Formula, Space group, Theory, Result
C7H4CoO2S, C2/c, r2SCAN+rVV10, field gradient Vzz (Co) -7.94 ×10²¹ V/m²; field gradient's asymmetry (Co) 0.46; quadrupole coupling size (Co) 80.7 MHz; highest NQR line (Co) 16.9 MHz; field gradient Vzz (S) 17.5 ×10²¹ V/m²; field gradient's asymmetry (S) 0.33
Ca4IrCu, C2/c, r2SCAN, field gradient Vzz (Cu) 2.22 ×10²¹ V/m²; field gradient's asymmetry (Cu) 0.26; quadrupole coupling size (Cu) 11.8 MHz; highest NQR line (Cu) 5.98 MHz
tetragonal Fe2Ni9Ag, P4/mmm, r2SCAN, field gradient Vzz (Fe) -0.32 ×10²¹ V/m²; field gradient's asymmetry (Fe) 0.00
triclinic CaMg(HAsO4)2·2H2O, P-1, r2SCAN+rVV10, field gradient Vzz (Ca) 2.59 ×10²¹ V/m²; field gradient's asymmetry (Ca) 0.86; quadrupole coupling size (Ca) 2.56 MHz; highest NQR line (Ca) 0.505 MHz; field gradient Vzz (Mg) 1.01 ×10²¹ V/m²; field gradient's asymmetry (Mg) 0.44
tetragonal Ca2Ni4InSn3, P-4m2, r2SCAN, field gradient Vzz (Ca) 0.48 ×10²¹ V/m²; field gradient's asymmetry (Ca) 0.34; quadrupole coupling size (Ca) 0.472 MHz; highest NQR line (Ca) 0.100 MHz; field gradient Vzz (In) -2.51 ×10²¹ V/m²; field gradient's asymmetry (In) 0.00
orthorhombic TiAuGaAl, Pmmm, r2SCAN, field gradient Vzz (Ti) 0.27 ×10²¹ V/m²; field gradient's asymmetry (Ti) 0.84; quadrupole coupling size (Ti) 1.59 MHz; highest NQR line (Ti) 0.314 MHz; field gradient Vzz (Ga) 7.89 ×10²¹ V/m²; field gradient's asymmetry (Ga) 0.30
triclinic AgCu2GeF8, P-1, r2SCAN+U, field gradient Vzz (Ge) 1.23 ×10²¹ V/m²; field gradient's asymmetry (Ge) 0.40; quadrupole coupling size (Ge) 5.83 MHz; highest NQR line (Ge) 0.958 MHz
orthorhombic Cu6GaGe, Pmm2, r2SCAN, field gradient Vzz (Ga) 0.80 ×10²¹ V/m²; field gradient's asymmetry (Ga) 0.44; quadrupole coupling size (Ga) 3.31 MHz; highest NQR line (Ga) 1.71 MHz; field gradient Vzz (Ge) -1.96 ×10²¹ V/m²; field gradient's asymmetry (Ge) 0.49
orthorhombic InOF, Pmmn, r2SCAN+rVV10, field gradient Vzz (In) 10.3 ×10²¹ V/m²; field gradient's asymmetry (In) 0.90; quadrupole coupling size (In) 193 MHz; highest NQR line (In) 29.9 MHz; field gradient Vzz (O) 3.52 ×10²¹ V/m²; field gradient's asymmetry (O) 0.23
tetragonal Hf4VFe5, P4/mmm, r2SCAN, field gradient Vzz (V) -0.65 ×10²¹ V/m²; field gradient's asymmetry (V) 0.00; quadrupole coupling size (V) 0.820 MHz; highest NQR line (V) 0.176 MHz
tetragonal BaCe2CuSe5, I4/mcm, r2SCAN+rVV10, field gradient Vzz (Ba) -2.31 ×10²¹ V/m²; field gradient's asymmetry (Ba) 0.01; quadrupole coupling size (Ba) 13.2 MHz; highest NQR line (Ba) 6.59 MHz; field gradient Vzz (Cu) -1.30 ×10²¹ V/m²; field gradient's asymmetry (Cu) 0.08
tetragonal Pd4S, P-421c, r2SCAN, field gradient Vzz (S) 1.11 ×10²¹ V/m²; field gradient's asymmetry (S) 0.00; quadrupole coupling size (S) 1.86 MHz; highest NQR line (S) 0.931 MHz